Computed values

crystal & symmetry & method & net moment [μB per atom] \\
\hline
Mg$_{16}$MoAl$_{12}$ & R3m, rhombohedral & DFT-r2SCAN & 0.0 \\